Computed values

crystal, symmetry, system, method, remark, result
C-type yttrium sesquioxide, -, O-site Si, DD-RSH-CAM, -, "ZPL energy for hole capture by the +4 charge state 3.63 eV; lattice reorganization energy λ (h⁺ capture, initial q = +4) 3.22 eV"
rhombohedral dibismuth tritelluride, R-3m, Bi-site Ga, r2SCAN+rVV10 with HSE06 band edges, this method missed its lab check on levels, "ZPL energy for hole capture by the -2 charge state 0.68 eV; lattice reorganization energy λ (h⁺ capture, initial q = -2) 0.15 eV; ⟨ħω⟩ (h⁺ capture, initial q = -2) 11 meV; Huang–Rhys factor (lower bound) for hole capture in the -2 charge state 13.8; classical activation barrier to radiationless hole capture at a centre of charge -2 0.46 eV; 300 K emission peak width (FWHM) for capture of a VBM hole by the -2 charge state 0.21 eV"
ferroelectric orthorhombic hafnium(IV) oxide, -, Hf-site Mn, r2SCAN with HSE06 band edges, this method missed its lab check on levels, "ZPL of the conduction-band-to-defect transition (initial charge state -1) 3.09 eV; Franck–Condon relaxation energy on electron trapping by the -1 charge state 1.40 eV; ⟨ħω⟩ (e⁻ capture, initial q = -1) 65 meV; lower bound to the Huang-Rhys S factor for electron capture at a centre in charge state -1 21.5; classical energy barrier to non-radiative electron capture by the defect in charge state -1 0.51 eV; spectral width of the emission at T = 300 K (e⁻ capture, initial q = -1) 0.77 eV"
InAl7N8, Cm, "In-site Mg, chemically ordered alloy", DD-RSH-CAM, this method missed its lab check on levels, "ZPL of the conduction-band-to-defect transition (initial charge state 0) 3.98 eV; Franck–Condon relaxation energy on electron trapping by the 0 charge state 0.92 eV; ⟨ħω⟩ (e⁻ capture, initial q = 0) 72 meV; lower bound to the Huang-Rhys S factor for electron capture at a centre in charge state 0 12.8; classical energy barrier to non-radiative electron capture by the defect in charge state 0 2.55 eV; vertical emission energy for radiative electron capture by the 0 state 3.06 eV"
2H-molybdenum(IV) selenide, -, Mo-site Al, DD-RSH-CAM, this method missed its lab check on levels, "ZPL of the conduction-band-to-defect transition (initial charge state 0) 0.87 eV; Franck–Condon relaxation energy on electron trapping by the 0 charge state 0.03 eV; vertical emission energy for radiative electron capture by the 0 state 0.84 eV; spectral width of the emission at T = 300 K (e⁻ capture, initial q = 0) 0.09 eV"
C, Fd-3m, interstitial Al, DD-RSH-CAM, a lower state may be missing; not converged with the cell's size; this method missed its lab check on levels, "ZPL of the conduction-band-to-defect transition (initial charge state 0) 2.97 eV; Franck–Condon relaxation energy on electron trapping by the 0 charge state 0.37 eV; ⟨ħω⟩ (e⁻ capture, initial q = 0) 91 meV; lower bound to the Huang-Rhys S factor for electron capture at a centre in charge state 0 4.0; classical energy barrier to non-radiative electron capture by the defect in charge state 0 4.63 eV; vertical emission energy for radiative electron capture by the 0 state 2.61 eV"
2H-tungsten(IV) selenide, -, W-site Sb, DD-RSH-CAM, this method missed its lab check on levels, "ZPL of the conduction-band-to-defect transition (initial charge state 0) 0.96 eV; Franck–Condon relaxation energy on electron trapping by the 0 charge state 0.05 eV; vertical emission energy for radiative electron capture by the 0 state 0.91 eV; spectral width of the emission at T = 300 K (e⁻ capture, initial q = 0) 0.12 eV"
zirconium(IV) silicate (ZrSiO4), I41/amd, Zr-site Gd, DD-RSH-CAM, a lower state may be missing; a charge may not be stable; this method missed its lab check on levels, "ZPL of the conduction-band-to-defect transition (initial charge state 0) 6.57 eV; Franck–Condon relaxation energy on electron trapping by the 0 charge state 1.49 eV; ⟨ħω⟩ (e⁻ capture, initial q = 0) 77 meV; lower bound to the Huang-Rhys S factor for electron capture at a centre in charge state 0 19.5; classical energy barrier to non-radiative electron capture by the defect in charge state 0 4.32 eV; vertical emission energy for radiative electron capture by the 0 state 5.08 eV"
monoclinic gallium sesquioxide, -, "Ga-site vanadium, 4i lattice site, nearest-neighbour shell of 6 O atoms, mean separation 2.00 Å", r2SCAN with HSE06 band edges, this method missed its lab check on levels, "ZPL energy for hole capture by the 0 charge state 2.71 eV; lattice reorganization energy λ (h⁺ capture, initial q = 0) 0.89 eV; ⟨ħω⟩ (h⁺ capture, initial q = 0) 78 meV; Huang–Rhys factor (lower bound) for hole capture in the 0 charge state 11.3; classical activation barrier to radiationless hole capture at a centre of charge 0 0.94 eV; 300 K emission peak width (FWHM) for capture of a VBM hole by the 0 charge state 0.65 eV"
tetragonal zirconium(IV) oxide, -, Zr-site Ce, HSE06 hybrid DFT, not checked against measurements, "ZPL energy for hole capture by the -1 charge state 3.69 eV; lattice reorganization energy λ (h⁺ capture, initial q = -1) 1.03 eV; ⟨ħω⟩ (h⁺ capture, initial q = -1) 72 meV; Huang–Rhys factor (lower bound) for hole capture in the -1 charge state 14.3; classical activation barrier to radiationless hole capture at a centre of charge -1 1.74 eV; emission maximum assuming radiative hole capture by a center of charge -1 2.67 eV"
rhombohedral yttrium oxide fluoride, R-3m, Mo at an interstitial site, DD-RSH-CAM, a lower state may be missing; this method missed its lab check on levels, "ZPL of the conduction-band-to-defect transition (initial charge state +3) 5.07 eV; Franck–Condon relaxation energy on electron trapping by the +3 charge state 1.04 eV; ⟨ħω⟩ (e⁻ capture, initial q = +3) 63 meV; lower bound to the Huang-Rhys S factor for electron capture at a centre in charge state +3 16.4; classical energy barrier to non-radiative electron capture by the defect in charge state +3 3.90 eV; vertical emission energy for radiative electron capture by the +3 state 4.03 eV"
4H-SiC, P63mc, "Cd on C's site, on the 2b site with 4 Si neighbours at a mean 1.88 Å", r2SCAN with HSE06 band edges, -, "ZPL of the conduction-band-to-defect transition (initial charge state +2) 1.59 eV; Franck–Condon relaxation energy on electron trapping by the +2 charge state 0.22 eV; ⟨ħω⟩ (e⁻ capture, initial q = +2) 78 meV; lower bound to the Huang-Rhys S factor for electron capture at a centre in charge state +2 2.7; classical energy barrier to non-radiative electron capture by the defect in charge state +2 2.19 eV; spectral width of the emission at T = 300 K (e⁻ capture, initial q = +2) 0.32 eV"
HfZrO4, P-1, "interstitial Zn, an ordered alloy", r2SCAN with HSE06 band edges, a lower state may be missing, "ZPL energy for hole capture by the 0 charge state 3.84 eV; lattice reorganization energy λ (h⁺ capture, initial q = 0) 1.08 eV; ⟨ħω⟩ (h⁺ capture, initial q = 0) 63 meV; Huang–Rhys factor (lower bound) for hole capture in the 0 charge state 17.2; classical activation barrier to radiationless hole capture at a centre of charge 0 1.76 eV; 300 K emission peak width (FWHM) for capture of a VBM hole by the 0 charge state 0.67 eV"
GaAl7N8, Cm, "Al-site Na, chemically ordered alloy, 2a site, 4 N neighbors, mean bond length 1.90 Å", HSE06 hybrid DFT, a lower state may be missing, "ZPL of the conduction-band-to-defect transition (initial charge state -1) 3.41 eV; Franck–Condon relaxation energy on electron trapping by the -1 charge state 0.77 eV; ⟨ħω⟩ (e⁻ capture, initial q = -1) 74 meV; lower bound to the Huang-Rhys S factor for electron capture at a centre in charge state -1 10.4; classical energy barrier to non-radiative electron capture by the defect in charge state -1 2.29 eV; vertical emission energy for radiative electron capture by the -1 state 2.65 eV"
hafnium(IV) silicate (HfSiO4), I41/amd, Ru at an interstitial site, DD-RSH-CAM, a lower state may be missing; this method missed its lab check on levels, "ZPL energy for hole capture by the +1 charge state 5.10 eV; lattice reorganization energy λ (h⁺ capture, initial q = +1) 1.89 eV; ⟨ħω⟩ (h⁺ capture, initial q = +1) 62 meV; Huang–Rhys factor (lower bound) for hole capture in the +1 charge state 30.4; classical activation barrier to radiationless hole capture at a centre of charge +1 1.37 eV; emission maximum assuming radiative hole capture by a center of charge +1 3.21 eV"
2H-tungsten(IV) sulfide, P63/mmc, W-site P, DD-RSH-CAM, this method missed its lab check on levels, "ZPL of the conduction-band-to-defect transition (initial charge state 0) 1.27 eV; Franck–Condon relaxation energy on electron trapping by the 0 charge state 0.03 eV; vertical emission energy for radiative electron capture by the 0 state 1.24 eV; spectral width of the emission at T = 300 K (e⁻ capture, initial q = 0) 0.10 eV"
zinc-blende GeSi, F-43m, Li on Si's site, DD-RSH-CAM, -, "ZPL of the conduction-band-to-defect transition (initial charge state 0) 0.63 eV; Franck–Condon relaxation energy on electron trapping by the 0 charge state 0.11 eV; ⟨ħω⟩ (e⁻ capture, initial q = 0) 35 meV; lower bound to the Huang-Rhys S factor for electron capture at a centre in charge state 0 3.1; classical energy barrier to non-radiative electron capture by the defect in charge state 0 0.61 eV; vertical emission energy for radiative electron capture by the 0 state 0.52 eV"
α-quartz SiO2, P3221, Pb on Si's site, HSE06 hybrid DFT, a charge may not be stable, "ZPL energy for hole capture by the -1 charge state 4.73 eV; lattice reorganization energy λ (h⁺ capture, initial q = -1) 1.28 eV; ⟨ħω⟩ (h⁺ capture, initial q = -1) 88 meV; Huang–Rhys factor (lower bound) for hole capture in the -1 charge state 14.5; classical activation barrier to radiationless hole capture at a centre of charge -1 2.33 eV; emission maximum assuming radiative hole capture by a center of charge -1 3.45 eV"
magnesium aluminium oxide spinel, Fd-3m, O-site B, HSE06 hybrid DFT, -, "ZPL energy for hole capture by the +2 charge state 3.84 eV; lattice reorganization energy λ (h⁺ capture, initial q = +2) 1.69 eV; ⟨ħω⟩ (h⁺ capture, initial q = +2) 90 meV; Huang–Rhys factor (lower bound) for hole capture in the +2 charge state 18.8; classical activation barrier to radiationless hole capture at a centre of charge +2 0.69 eV; emission maximum assuming radiative hole capture by a center of charge +2 2.16 eV"
3R-MoS2, R3m, Sb on Mo's site, r2SCAN+rVV10 with HSE06 band edges, this method missed its lab check on levels, "ZPL of the conduction-band-to-defect transition (initial charge state 0) 1.12 eV; Franck–Condon relaxation energy on electron trapping by the 0 charge state 0.04 eV; spectral width of the emission at T = 300 K (e⁻ capture, initial q = 0) 0.10 eV"
Si2CN4, Aea2, As on C's site, HSE06 hybrid DFT, a lower state may be missing; this method missed its lab check on levels, "ZPL of the conduction-band-to-defect transition (initial charge state 0) 3.87 eV; Franck–Condon relaxation energy on electron trapping by the 0 charge state 0.75 eV; ⟨ħω⟩ (e⁻ capture, initial q = 0) 95 meV; lower bound to the Huang-Rhys S factor for electron capture at a centre in charge state 0 7.9; classical energy barrier to non-radiative electron capture by the defect in charge state 0 3.22 eV; vertical emission energy for radiative electron capture by the 0 state 3.12 eV"
anosovite-type tritantalum pentanitride, -, W at an interstitial site, r2SCAN with HSE06 band edges, a lower state may be missing; an unsure finite-size correction, "ZPL energy for hole capture by the +4 charge state 1.15 eV; lattice reorganization energy λ (h⁺ capture, initial q = +4) 0.39 eV; ⟨ħω⟩ (h⁺ capture, initial q = +4) 63 meV; Huang–Rhys factor (lower bound) for hole capture in the +4 charge state 6.2; classical activation barrier to radiationless hole capture at a centre of charge +4 0.37 eV; 300 K emission peak width (FWHM) for capture of a VBM hole by the +4 charge state 0.40 eV"
wurtzite aluminium nitride, -, Al-site Bi, HSE06 hybrid DFT, -, "ZPL of the conduction-band-to-defect transition (initial charge state +1) 2.98 eV; Franck–Condon relaxation energy on electron trapping by the +1 charge state 0.71 eV; ⟨ħω⟩ (e⁻ capture, initial q = +1) 83 meV; lower bound to the Huang-Rhys S factor for electron capture at a centre in charge state +1 8.6; classical energy barrier to non-radiative electron capture by the defect in charge state +1 1.79 eV; vertical emission energy for radiative electron capture by the +1 state 2.26 eV"
α-SnO, P4/nmm, Nb on Sn's site, DD-RSH-CAM, an unsure finite-size correction; a charge may not be stable; this method missed its lab check on levels, "ZPL energy for hole capture by the +1 charge state 0.25 eV; lattice reorganization energy λ (h⁺ capture, initial q = +1) 0.31 eV; ⟨ħω⟩ (h⁺ capture, initial q = +1) 46 meV; Huang–Rhys factor (lower bound) for hole capture in the +1 charge state 6.9; classical activation barrier to radiationless hole capture at a centre of charge +1 0.00 eV"